GaNSr (space group P4/nmm), temperature: 100 by DFT-HSE06 (remark: without scattering by electrons; metallic, and in good metals electrons carry most of the heat; the lattice part leaves out scattering by electrons, so may be too high) → HSE06 BTE lattice thermal conductivity κ_L in the best-conducting direction at 100 K 11.95 W/mK, isotropic average of κ_l at 100 K in the absence of isotopic disorder (HSE06 Boltzmann transport calculation) 10.21 W/mK, phonon thermal conductivity along a at 100 K from the BTE with HSE06 force constants 11.95 W/mK, HSE06-BTE κ_l ∥ b at 100 K 11.95 W/mK, component of the lattice thermal conductivity tensor along c at 100 K (DFT-HSE06, BTE) 5.91 W/mK
beta-B4LaO12Sc3 (space group R32), temperature: 100 by DFT-HSE06 → HSE06 BTE lattice thermal conductivity κ_L in the best-conducting direction at 100 K 14.07 W/mK, isotropic average of κ_l at 100 K in the absence of isotopic disorder (HSE06 Boltzmann transport calculation) 12.95 W/mK, proportion of heat-carrying phonon scattering due to 4-phonon interactions at 100 K (Peierls-Boltzmann equation, HSE06 hybrid functional) 13.8 %, κ-weighted median phonon MFP (HSE06, BTE, 100 K) 55.3 nm, phonon thermal conductivity along a at 100 K from the BTE with HSE06 force constants 12.35 W/mK, HSE06-BTE κ_l ∥ b at 100 K 12.35 W/mK